compound, space group, case, functional, remark, result
tetragonal V-Mn-Al compound V4MnAl, P4/mmm, -, PET-OMat-S (machine-learned potential), without LO-TO splitting, top zone-centre optical mode 337 cm⁻¹
orthorhombic titanium niobium nitride Ti2NbN3, Immm, under -2% of biaxial strain in the (010) plane, DFT (LDA), -, D(E) averaged from about 0.4 eV below to about 0.4 eV above E_F 0.409 states/eV per atom